Relaxed structures from a DFT study of Hf on Ga's site near the interface of amorphous Al2O3 on amorphous InGaZnO4

They can include metastable forms and reference structures, such as a clean host or a free molecule. Learned potentials proposed many of the starting structures, and made any amorphous part.

A periodic cell (Al52Ga19HfIn20O158Zn20, net moment 1 μB), relaxed in r2SCAN:
270
Lattice="11 0 0 0 11 0 0 0 25.6374" pbc="T T T"
O 7.645 9.523 0.121
O 0.268 9.914 0.191
Hf 8.221 3.683 0.398
In 2.61 4.007 0.502
Zn 3.499 0.547 0.678
O 5.697 7.389 0.653
Zn 6.912 0.166 0.757
Ga 5.706 5.553 1.049
O 6.129 3.1 1.105
In 3.56 7.626 1.084
O 1.393 7.76 1.114
In 9.427 9.076 1.06
O 9.058 5.29 1.223
O 3.874 5.472 1.242
In 0.017 6.16 1.237
O 3.134 2.248 1.621
O 3.329 9.834 1.599
O 0.433 0.904 1.731
Zn 0.086 2.839 1.69
O 9.156 2.587 1.752
Zn 1.438 9.725 1.832
O 0.997 4.451 2.17
O 5.801 0.268 2.361
O 8.78 10.59 2.453
Ga 5.859 2.096 2.59
O 9.668 7.564 2.554
O 6.423 5.566 2.807
Ga 10.355 0.292 3.098
Zn 8.491 5.89 3.083
O 4.313 7.703 3.09
Ga 2.881 2.047 3.436
O 0.409 9.733 3.509
In 4.276 9.879 3.511
O 1.062 6.702 3.648
Zn 8.918 2.848 3.67
O 7.207 2.056 3.836
O 4.639 2.702 3.856
Zn 5.036 4.712 3.978
Ga 1.361 4.864 3.986
Ga 10.769 7.989 3.996
O 2.917 0.373 4.13
In 7.404 10.899 4.189
O 1.626 2.994 4.337
O 9.417 4.559 4.295
Zn 2.883 7.115 4.274
In 6.037 7.331 4.343
O 10.146 1.434 4.519
O 3.233 5.182 4.548
O 6.031 9.389 4.485
O 7.953 6.869 4.989
Zn 1.618 10.215 5.048
O 2.958 8.834 5.127
Ga 5.727 2.431 5.525
O 6.217 4.229 5.511
O 8.804 10.052 5.507
Zn 0.166 2.951 5.699
O 10.681 8.102 5.791
O 0.89 4.924 5.9
O 6.575 0.886 5.955
In 8.322 4.967 6.011
O 5.047 6.813 6.146
In 2.821 4.088 6.418
In 9.798 0.542 6.538
O 4.144 2.354 6.58
In 8.694 8.233 6.632
Zn 0.305 6.525 6.785
O 0.855 10.753 6.751
O 9.714 2.656 7.022
In 3.868 8.295 6.957
Zn 2.741 0.942 7.118
O 1.51 2.553 7.196
O 4.138 10.4 7.327
Zn 5.673 5.412 7.405
O 9.417 6.291 7.418
O 1.755 7.676 7.635
In 6.347 10.819 7.692
O 7.418 4.433 7.821
O 7.033 8.805 7.802
Ga 0.821 9.292 7.916
O 4.024 4.52 8.068
O 8.428 0.415 8.165
In 8.083 2.553 8.53
O 6.067 1.877 8.65
Ga 4.41 2.716 8.573
O 10.117 9.035 8.631
In 0.244 3.068 8.818
O 3.319 1.183 9.123
Zn 8.524 5.52 9.061
O 4.196 8.322 9.068
Ga 3.865 10.217 9.24
O 5.952 6.115 9.296
O 1.951 9.767 9.37
O 10.925 1.122 9.528
Zn 2.262 7.597 9.604
O 9.433 3.815 9.664
In 6.316 8.155 9.674
O 5.679 10.397 9.844
O 1.703 3.903 10.022
In 9.34 10.93 10.029
Zn 1.627 0.533 10.103
Ga 9.999 7.904 10.159
Ga 4.705 5.278 10.34
O 8.329 7.073 10.255
O 4.551 3.411 10.405
O 0.502 6.925 10.405
Zn 6.095 1.283 10.566
O 8.046 1.521 10.601
O 3.212 6.391 10.776
Ga 2.886 3.002 11.201
O 9.776 9.368 11.331
In 1.218 5.325 11.617
O 2.172 1.397 11.697
In 9.19 2.857 11.72
O 3.4 9.343 11.817
O 5.445 5.916 12.031
Zn 7.537 6.276 11.978
Ga 4.237 7.496 11.976
O 5.91 8.472 11.973
O 5.204 1.218 12.249
O 10.963 3.672 12.264
O 8.121 4.529 12.411
Zn 5.024 10.317 12.359
O 2.833 4.214 12.559
O 10.105 1.061 12.758
Ga 0.928 1.27 13.026
Ga 9.806 8.938 13.133
O 8.32 7.736 13.247
Ga 2.297 9.107 13.302
Zn 4.357 4.887 13.423
O 0.557 8.271 13.433
O 3.261 7.346 13.507
Ga 5.923 2.03 13.69
O 0.603 5.602 13.672
O 7.776 2.175 13.783
Ga 6.702 8.429 13.769
O 1.537 10.748 13.877
O 5.869 3.835 14.038
Al 0.058 3.985 14.046
Al 7.751 4.046 14.064
O 6.266 10.185 14.058
O 0.97 2.498 14.352
O 9.502 9.925 14.637
Al 0.662 6.985 14.667
In 9.309 1.055 14.78
O 9.444 3.8 14.85
O 7.473 5.567 15.047
O 3.131 9.238 15.1
O 5.738 7.597 15.221
O 4.125 5.692 15.346
Al 3.656 7.508 15.317
O 5.311 1.439 15.379
O 10.229 7.237 15.646
Al 1.95 10.446 15.603
Al 6.188 10.922 15.656
O 3.07 3.396 15.835
Al 5.827 5.672 15.815
O 1.989 6.781 15.766
Al 8.661 6.485 16.035
Al 1.412 2.516 16.089
O 0.673 4.259 16.132
Al 2.461 5.048 16.088
Al 9.844 8.973 16.122
O 7.822 0.309 16.223
O 2.248 0.987 16.309
Al 4.596 2.753 16.406
O 8.186 8.226 16.363
O 0.507 9.661 16.355
O 10.534 1.865 16.497
Al 9.828 3.578 16.667
O 5.738 4.091 16.78
O 5.543 9.748 16.789
Al 6.508 8.201 16.918
O 8.069 2.812 17.244
O 8.929 5.146 17.2
O 3.975 7.664 17.3
O 6.633 6.373 17.373
Al 7.276 4.331 17.615
O 2.754 10.171 17.735
Al 7.885 1.156 17.765
Al 4.208 9.311 17.841
O 4.287 1.931 17.927
O 2.536 5.203 17.867
Al 2.638 1.046 18.14
O 1.545 2.568 18.07
Al 1.02 9.582 18.059
Al 2.741 6.872 18.326
O 10.313 3.508 18.503
O 1.375 7.942 18.548
O 10.171 9.082 18.47
Al 10.873 1.783 18.607
Al 1.148 4.298 18.618
O 6.473 0.534 18.651
O 9.305 0.809 18.748
O 6.729 8.493 18.705
O 0.852 0.198 18.814
O 0.113 5.739 18.886
Al 7.202 6.785 19.132
Al 9.45 5.038 19.213
Al 10.693 7.431 19.234
O 7.461 4.744 19.333
O 8.939 6.836 19.328
Al 5.099 1.503 19.461
O 4.561 9.355 19.637
Al 9.482 10.281 19.602
Al 6.382 9.97 19.774
O 3.352 0.873 19.899
O 3.46 6.736 19.951
O 0.429 1.91 20.438
O 5.963 2.832 20.419
O 1.852 4.242 20.35
O 5.956 6.398 20.356
O 8.004 10.132 20.473
Al 0.953 0.2 20.69
Al 4.842 7.764 20.733
Al 6.16 4.644 20.775
O 2.031 9.746 20.808
O 5.617 0.37 20.908
O 9.745 4.691 20.946
Al 3.713 10.427 20.942
O 0.11 7.48 20.96
O 10.436 10.348 21.042
Al 2.943 5.46 21.054
Al 1.252 3.004 21.479
O 6.195 8.778 21.459
O 4.376 4.562 21.649
Al 6.585 1.726 21.726
Al 1.652 8.159 21.736
Al 0.041 5.791 21.776
O 3.602 8.299 21.975
O 1.82 6.278 22.143
Al 7.624 9.548 22.086
O 8.241 2.314 22.266
O 7.166 4.828 22.319
Al 8.88 4.184 22.435
O 0.996 0.441 22.508
O 2.66 2.471 22.507
O 0.381 3.958 22.652
O 3.845 10.942 22.732
Al 10.624 10.193 22.823
Al 4.133 3.346 22.912
O 9.083 9.044 22.939
O 7.107 0.072 23.03
O 9.795 5.99 23.04
O 5.574 2.288 23.109
O 0.766 8.825 23.248
Al 2.446 0.86 23.29
O 5.004 6.503 23.552
Al 4.133 7.973 23.607
Al 8.444 1.253 23.702
Al 6.551 5.816 23.67
Al 5.355 10.873 23.668
Al 9.295 7.466 23.762
O 9.953 0.427 24.107
O 7.575 7.205 24.149
O 5.381 9.175 24.166
O 9.242 3.772 24.26
Al 0.05 3.951 24.352
O 4.09 3.429 24.692
O 2.833 8.112 24.75
O 2.114 0.59 24.954
Al 5.652 2.499 25.017
Al 1.038 8.399 24.997
O 7.506 1.825 25.091
Al 6.579 8.304 25.127
O 5.167 0.744 25.222
O 6.618 4.811 25.15
O 1.01 5.13 25.229
O 10.266 7.643 25.239
O 0.415 2.546 25.342
Al 0.386 0.733 25.462

A periodic cell (Al52Ga19HfIn20O158Zn20, net moment 1 μB), relaxed in r2SCAN:
270
Lattice="11 0 0 0 11 0 0 0 25.6374" pbc="T T T"
O 7.647 9.518 0.141
O 0.263 9.913 0.204
Hf 8.216 3.669 0.405
In 2.609 4 0.511
O 5.695 7.38 0.649
Zn 6.866 0.153 0.731
Zn 3.507 0.533 0.683
O 6.134 3.089 1.112
Ga 5.708 5.547 1.056
In 3.56 7.618 1.091
O 1.393 7.751 1.111
In 9.428 9.075 1.092
O 9.064 5.277 1.215
O 3.875 5.467 1.249
In 0.018 6.15 1.225
O 3.14 2.239 1.616
O 3.331 9.815 1.595
Zn 0.071 2.83 1.707
O 0.431 0.898 1.754
O 9.14 2.574 1.766
Zn 1.445 9.714 1.836
O 0.994 4.441 2.166
O 5.75 0.261 2.311
O 8.812 10.549 2.536
Ga 5.864 2.068 2.589
O 9.694 7.538 2.558
O 6.438 5.559 2.808
Zn 8.506 5.867 3.084
O 4.349 7.701 3.093
Ga 10.388 0.278 3.15
Ga 2.903 2.03 3.431
O 0.44 9.71 3.521
In 4.317 9.877 3.494
O 1.109 6.688 3.645
Zn 8.915 2.801 3.693
O 7.199 2.001 3.851
O 4.657 2.688 3.859
Zn 5.06 4.7 3.986
Ga 1.377 4.847 3.979
Ga 10.805 7.957 3.994
O 2.946 0.357 4.127
O 1.639 2.972 4.322
O 9.408 4.525 4.289
Zn 2.926 7.103 4.288
In 6.079 7.339 4.346
In 7.487 10.887 4.29
O 3.251 5.163 4.546
O 6.077 9.403 4.473
O 10.139 1.403 4.578
O 7.988 6.869 4.998
Zn 1.656 10.187 5.043
O 3.012 8.823 5.138
Ga 5.76 2.402 5.529
O 6.239 4.204 5.51
Zn 0.168 2.886 5.682
O 8.848 10.061 5.653
O 10.727 8.068 5.785
O 0.887 4.88 5.881
O 6.666 0.908 6.04
In 8.329 4.96 6.005
O 5.082 6.791 6.136
In 2.825 4.053 6.391
O 4.157 2.324 6.56
In 9.849 0.501 6.743
In 8.759 8.213 6.699
Zn 0.338 6.487 6.774
O 0.92 10.723 6.759
In 3.929 8.282 6.964
Zn 2.767 0.901 7.097
O 9.733 2.627 7.071
O 1.524 2.524 7.182
O 4.2 10.38 7.348
Zn 5.679 5.386 7.4
O 9.45 6.239 7.409
O 1.822 7.617 7.615
O 7.425 4.425 7.822
O 7.034 8.781 7.812
In 6.408 10.812 7.765
Ga 0.866 9.222 7.874
O 4.019 4.499 8.05
O 8.454 0.396 8.373
In 8.072 2.553 8.547
Ga 4.393 2.699 8.546
O 10.158 8.902 8.502
O 6.053 1.878 8.653
In 0.252 3.076 8.791
Zn 8.527 5.527 9.05
O 3.318 1.166 9.102
O 4.221 8.299 9.086
Ga 3.878 10.192 9.249
O 5.953 6.087 9.299
O 1.964 9.732 9.349
O 10.923 1.097 9.435
Zn 2.264 7.568 9.595
O 9.454 3.845 9.663
In 6.328 8.134 9.675
O 5.662 10.408 9.919
Zn 1.624 0.521 10.027
O 1.685 3.912 10.025
Ga 10 7.926 10.098
O 8.329 7.081 10.242
Ga 4.697 5.259 10.332
In 9.355 0.159 10.385
O 4.532 3.389 10.402
O 0.494 6.935 10.412
Zn 6.008 1.373 10.576
O 7.945 1.698 10.669
O 3.2 6.363 10.777
Ga 2.863 2.999 11.195
O 9.764 9.356 11.306
O 2.144 1.382 11.643
In 1.208 5.332 11.622
In 9.167 3.018 11.701
O 3.406 9.322 11.799
O 5.424 5.895 12.029
Zn 7.503 6.335 11.97
Ga 4.228 7.478 11.971
O 5.917 8.436 11.987
O 5.166 1.216 12.275
O 10.983 3.645 12.297
Zn 5.055 10.303 12.281
O 10.063 1.005 12.538
O 8.112 4.617 12.458
O 2.805 4.185 12.58
Ga 0.878 1.251 12.94
Ga 9.805 8.918 13.108
O 8.312 7.748 13.262
Ga 2.292 9.104 13.275
Zn 4.348 4.862 13.418
O 0.549 8.267 13.422
O 3.245 7.342 13.5
Ga 5.929 2.014 13.696
O 0.565 5.606 13.658
O 7.789 2.185 13.774
Ga 6.691 8.438 13.787
O 1.501 10.743 13.827
O 5.864 3.819 14.039
Al 0.054 3.984 14.091
Al 7.728 4.065 14.083
O 6.271 10.195 14.055
O 0.82 2.385 14.353
O 9.51 9.957 14.594
In 9.314 1.073 14.748
Al 0.645 6.985 14.656
O 9.414 3.805 14.861
O 7.446 5.578 15.065
O 3.093 9.239 15.085
O 5.717 7.602 15.229
O 4.107 5.688 15.337
Al 3.629 7.51 15.309
O 5.319 1.441 15.389
O 10.21 7.253 15.632
Al 1.907 10.452 15.557
Al 6.189 10.922 15.658
O 3.047 3.375 15.795
Al 5.801 5.692 15.828
O 1.969 6.772 15.755
O 0.665 4.243 16.033
Al 8.647 6.496 16.035
Al 1.381 2.493 16.071
Al 2.446 5.035 16.064
Al 9.823 8.994 16.087
O 7.828 0.312 16.215
O 2.224 0.972 16.295
O 8.168 8.246 16.345
O 0.479 9.676 16.345
Al 4.58 2.757 16.396
O 10.499 1.865 16.515
Al 9.781 3.569 16.674
O 5.711 4.105 16.786
O 5.527 9.75 16.788
Al 6.496 8.21 16.923
O 8.043 2.825 17.248
O 8.917 5.157 17.2
O 3.953 7.664 17.291
O 6.622 6.384 17.381
Al 7.253 4.348 17.619
O 2.739 10.174 17.746
Al 7.875 1.16 17.76
O 2.505 5.193 17.845
Al 4.189 9.311 17.839
O 4.266 1.937 17.917
O 1.527 2.574 18.047
Al 1.004 9.588 18.05
Al 2.62 1.043 18.13
Al 2.72 6.864 18.313
O 10.306 3.519 18.494
O 1.361 7.943 18.531
O 10.167 9.092 18.483
O 6.459 0.54 18.64
Al 10.857 1.786 18.601
Al 1.143 4.292 18.645
O 6.725 8.502 18.705
O 0.838 0.205 18.808
O 9.288 0.82 18.756
O 0.111 5.741 18.898
Al 7.195 6.795 19.14
Al 9.441 5.048 19.215
Al 10.688 7.439 19.236
O 7.453 4.756 19.335
O 8.934 6.844 19.326
Al 5.085 1.513 19.452
O 4.55 9.357 19.634
Al 9.473 10.29 19.607
Al 6.37 9.978 19.774
O 3.338 0.883 19.892
O 3.447 6.73 19.938
O 0.425 1.919 20.428
O 5.954 2.839 20.409
O 1.856 4.232 20.355
O 5.945 6.405 20.358
O 7.992 10.137 20.473
Al 0.945 0.206 20.687
Al 4.827 7.768 20.731
Al 6.151 4.651 20.78
O 2.023 9.75 20.807
O 5.604 0.378 20.899
O 9.737 4.696 20.945
Al 3.703 10.439 20.932
O 0.104 7.488 20.962
O 10.426 10.36 21.046
Al 2.937 5.463 21.055
Al 1.247 2.997 21.488
O 6.181 8.786 21.456
O 4.37 4.566 21.648
Al 6.577 1.734 21.72
Al 1.645 8.163 21.741
Al 0.029 5.797 21.779
O 3.59 8.284 21.977
O 1.807 6.275 22.14
Al 7.617 9.548 22.084
O 8.236 2.314 22.26
O 7.162 4.83 22.32
Al 8.877 4.183 22.438
O 0.992 0.453 22.503
O 2.657 2.474 22.515
O 0.366 3.95 22.654
O 3.836 10.938 22.725
Al 10.618 10.2 22.826
Al 4.129 3.353 22.917
O 9.076 9.043 22.938
O 7.099 0.073 23.023
O 9.787 5.992 23.043
O 5.571 2.302 23.102
Al 2.442 0.859 23.296
O 0.762 8.833 23.252
O 5.002 6.497 23.55
Al 4.131 7.966 23.61
Al 8.44 1.254 23.698
Al 6.549 5.812 23.677
Al 5.349 10.866 23.654
Al 9.291 7.469 23.768
O 9.947 0.425 24.107
O 7.572 7.204 24.154
O 5.383 9.171 24.166
O 9.235 3.763 24.26
Al 0.043 3.937 24.357
O 4.088 3.433 24.695
O 2.83 8.11 24.751
O 2.109 0.585 24.959
Al 5.65 2.503 25.014
Al 1.035 8.401 25.002
O 7.498 1.82 25.086
Al 6.581 8.303 25.134
O 5.155 0.746 25.198
O 6.614 4.801 25.153
O 1.012 5.117 25.223
O 10.263 7.647 25.243
O 0.4 2.537 25.356
Al 0.384 0.728 25.48

A periodic cell (Al52Ga19HfIn20O158Zn20, charge +1), relaxed in r2SCAN:
270
Lattice="11 0 0 0 11 0 0 0 25.6374" pbc="T T T"
O 7.675 9.498 0.097
O 0.241 9.871 0.186
Hf 8.115 3.676 0.324
In 2.772 4.095 0.533
Zn 3.504 0.63 0.622
Zn 6.8 0.119 0.659
O 5.771 7.493 0.737
O 6.106 3.104 1.129
In 3.664 7.702 1.056
O 1.504 7.819 1.111
In 9.422 9.022 1.06
O 7.822 5.462 1.219
O 4.062 5.53 1.262
In 0.249 6.212 1.335
Ga 5.934 5.735 1.352
O 3.061 2.281 1.643
Zn 0.257 2.802 1.619
O 3.361 9.916 1.564
O 0.377 0.86 1.717
O 9.339 3.078 1.743
Zn 1.478 9.801 1.795
O 1.049 4.452 2.227
O 5.822 0.255 2.351
O 9.727 7.383 2.494
Ga 5.944 2.076 2.602
O 8.851 10.455 2.569
Zn 8.355 5.872 3.126
O 4.319 7.809 3.105
Ga 10.403 0.239 3.161
O 6.26 5.741 3.213
Ga 2.935 2.039 3.463
O 0.451 9.665 3.495
In 4.332 9.94 3.467
Zn 9.02 2.862 3.65
O 1.101 6.68 3.61
O 7.346 1.992 3.773
O 4.708 2.651 3.89
Ga 1.373 4.844 4.043
Ga 10.781 7.93 3.976
O 2.916 0.354 4.13
Zn 4.986 4.687 4.175
Zn 2.911 7.145 4.248
O 9.333 4.621 4.3
In 7.503 10.909 4.275
O 1.702 2.982 4.403
O 10.184 1.421 4.545
In 6.026 7.44 4.498
O 3.198 5.213 4.638
O 6.037 9.487 4.568
Zn 1.638 10.157 5.038
O 7.965 6.954 5.107
O 2.985 8.811 5.189
Ga 5.699 2.382 5.612
O 6.212 4.155 5.633
Zn 0.173 2.834 5.704
O 8.859 10.097 5.672
O 10.714 8.053 5.76
O 0.827 4.866 5.91
O 6.666 0.922 6.027
In 8.3 5.008 6.044
O 5.043 6.784 6.225
In 2.768 4.043 6.446
O 4.094 2.301 6.591
In 8.765 8.239 6.723
In 9.847 0.499 6.808
Zn 0.316 6.494 6.795
O 0.914 10.711 6.758
In 3.874 8.275 7.009
Zn 2.739 0.872 7.128
O 9.713 2.613 7.073
O 1.49 2.505 7.222
O 9.456 6.254 7.448
O 4.184 10.372 7.375
Zn 5.665 5.367 7.462
O 1.787 7.611 7.643
O 7.028 8.784 7.823
In 6.39 10.807 7.751
O 7.443 4.451 7.872
Ga 0.859 9.228 7.898
O 3.99 4.482 8.07
O 8.421 0.396 8.392
O 10.144 8.915 8.5
O 6.032 1.884 8.64
In 8.053 2.557 8.56
Ga 4.363 2.69 8.581
In 0.234 3.062 8.825
O 3.307 1.15 9.125
Zn 8.559 5.529 9.09
O 4.2 8.297 9.117
O 5.923 6.09 9.33
Ga 3.876 10.188 9.285
O 10.908 1.047 9.363
O 1.95 9.728 9.364
Zn 2.244 7.571 9.628
O 9.455 3.828 9.679
In 6.316 8.136 9.685
O 5.677 10.402 9.898
Zn 1.603 0.518 10.032
O 1.675 3.914 10.028
Ga 9.982 7.94 10.106
O 8.314 7.094 10.243
In 9.351 0.179 10.415
O 4.516 3.387 10.42
Ga 4.682 5.256 10.373
O 0.468 6.934 10.406
Zn 6.004 1.348 10.569
O 7.929 1.712 10.662
O 3.181 6.36 10.795
Ga 2.845 3.005 11.213
O 9.747 9.363 11.307
O 2.125 1.386 11.631
In 1.191 5.339 11.633
In 9.149 3.01 11.732
O 3.411 9.331 11.786
Zn 7.493 6.35 11.987
Ga 4.228 7.48 11.978
O 5.921 8.433 11.977
O 5.411 5.896 12.051
O 5.162 1.208 12.265
O 10.977 3.642 12.293
Zn 5.042 10.299 12.33
O 8.107 4.63 12.446
O 10.064 0.993 12.47
O 2.789 4.19 12.593
Ga 0.865 1.241 12.933
Ga 9.806 8.934 13.121
O 8.316 7.762 13.255
Ga 2.288 9.103 13.266
Zn 4.338 4.851 13.437
O 0.545 8.268 13.405
O 3.23 7.348 13.491
O 0.531 5.617 13.65
Ga 5.941 2.007 13.679
O 7.808 2.182 13.734
Ga 6.7 8.442 13.794
O 1.506 10.743 13.809
O 5.872 3.808 14.017
O 6.268 10.2 14.046
Al 0.048 3.985 14.091
Al 7.724 4.075 14.074
O 0.785 2.365 14.345
O 9.521 9.977 14.603
Al 0.634 6.994 14.654
In 9.313 1.085 14.771
O 9.405 3.793 14.85
O 7.444 5.594 15.038
O 3.108 9.249 15.064
O 5.71 7.61 15.213
O 4.111 5.693 15.322
Al 3.628 7.516 15.301
O 5.324 1.447 15.37
Al 1.924 10.461 15.542
O 10.21 7.269 15.637
O 1.969 6.772 15.738
Al 6.184 10.927 15.654
O 3.049 3.378 15.766
Al 5.805 5.71 15.819
O 0.667 4.239 16.004
Al 2.447 5.036 16.047
Al 8.641 6.51 16.022
Al 1.382 2.493 16.058
Al 9.828 9.009 16.122
O 7.823 0.316 16.206
O 2.24 0.982 16.275
O 8.158 8.263 16.307
O 0.499 9.686 16.317
Al 4.585 2.767 16.375
O 10.501 1.862 16.512
Al 9.781 3.569 16.666
O 5.72 4.116 16.76
O 5.524 9.752 16.774
Al 6.5 8.222 16.911
O 8.046 2.82 17.227
O 8.92 5.157 17.17
O 3.951 7.663 17.275
O 6.639 6.396 17.356
Al 7.264 4.348 17.591
O 2.748 10.184 17.721
Al 7.875 1.161 17.754
O 2.511 5.187 17.825
Al 4.189 9.31 17.826
O 4.28 1.951 17.898
O 1.531 2.571 18.035
Al 1.018 9.596 18.018
Al 2.637 1.05 18.113
Al 2.714 6.861 18.296
O 10.146 9.087 18.403
O 10.309 3.514 18.477
O 1.361 7.952 18.495
O 6.462 0.534 18.627
Al 10.857 1.778 18.594
Al 1.147 4.291 18.628
O 9.287 0.81 18.744
O 6.746 8.511 18.686
O 0.836 0.195 18.797
O 0.113 5.741 18.838
Al 7.207 6.801 19.118
Al 9.453 5.044 19.201
Al 10.698 7.434 19.195
O 7.475 4.754 19.301
O 8.946 6.843 19.315
Al 5.096 1.508 19.433
O 4.557 9.349 19.614
Al 9.466 10.267 19.574
Al 6.377 9.973 19.764
O 3.36 0.879 19.862
O 3.424 6.728 19.925
O 1.841 4.242 20.346
O 5.919 6.391 20.285
O 0.409 1.898 20.421
O 5.977 2.83 20.389
O 7.997 10.135 20.468
Al 0.933 0.18 20.676
Al 6.18 4.646 20.721
Al 4.827 7.76 20.692
O 2.043 9.748 20.795
O 5.611 0.364 20.888
O 9.799 4.672 20.918
O 0.151 7.473 20.912
Al 3.719 10.447 20.916
O 10.428 10.293 21.012
Al 2.946 5.455 21.051
O 6.194 8.756 21.429
Al 1.219 2.998 21.467
Al 6.604 1.728 21.705
O 4.381 4.56 21.655
Al 0.068 5.798 21.745
Al 1.673 8.149 21.716
O 3.609 8.266 21.953
O 1.829 6.27 22.146
Al 7.614 9.53 22.075
O 7.22 4.894 22.187
O 8.239 2.344 22.316
O 2.633 2.416 22.438
Al 8.909 4.24 22.43
O 0.96 0.404 22.493
O 0.402 3.958 22.674
O 3.824 10.914 22.718
Al 10.604 10.142 22.798
Al 4.097 3.286 22.857
O 7.123 0.077 23
O 9.814 6.005 22.979
O 9.053 8.987 22.954
O 5.515 2.192 23.059
O 0.758 8.79 23.238
Al 2.415 0.826 23.267
Al 6.526 5.7 23.623
O 5.06 6.563 23.633
Al 4.178 8.025 23.583
Al 5.354 10.96 23.633
Al 8.442 1.218 23.707
Al 9.294 7.412 23.792
O 9.943 0.367 24.083
O 5.434 9.228 24.144
O 7.597 7.058 24.216
O 9.27 3.899 24.292
Al 0.075 3.931 24.374
O 3.978 3.362 24.631
O 6.506 4.315 24.705
O 2.874 8.15 24.73
O 2.086 0.534 24.935
Al 5.659 2.657 24.956
Al 1.078 8.404 24.981
Al 6.608 8.264 25.076
O 5.178 0.822 25.203
O 7.582 1.756 25.159
O 0.378 2.478 25.293
O 1.038 5.087 25.315
O 10.306 7.549 25.279
Al 0.345 0.684 25.408
